Calculated properties

formula & system & method & remark & transition level above valence band of diamond (0/-1) [eV] \\
\hline
•C(C)_3 defect near the interface of SiO$_2$ on diamond(111) & 0.9 Å into the diamond from interface 1 & r2SCAN & one site in one model; the same calculation in HSE06 failed its lab check on Si and SiC & 2.68 \\